Simulation summary

According to DFT (r2SCAN), cubic Ca<sub>8</sub>PtN<sub>4</sub> in F-43m, #216 (evaluated at temperature T = 300 K) has a frequency below which heat is carried (50%) of 88 cm-1 and a frequency below which heat is carried (90%) of 219 cm-1.

According to r2SCAN+U, orthorhombic CsVOF<sub>3</sub> in Pbam, #55 (evaluated at temperature T = 300 K) has a frequency below which heat is carried (50%) of 78 cm-1 and a frequency below which heat is carried (90%) of 379 cm-1.

At the DFT (r2SCAN) level, orthorhombic nickel monoboride (NiB) in Cmcm, #63 (evaluated at temperature T = 300 K) shows a frequency below which heat is carried (50%) of 123 cm-1 and a frequency below which heat is carried (90%) of 208 cm-1.

At the r2SCAN+rVV10 level, orthorhombic bismuth selenide iodide (BiSeI) in Pnma, #62 (evaluated at temperature T = 300 K) shows a frequency below which heat is carried (50%) of 30 cm-1 and a frequency below which heat is carried (90%) of 81 cm-1.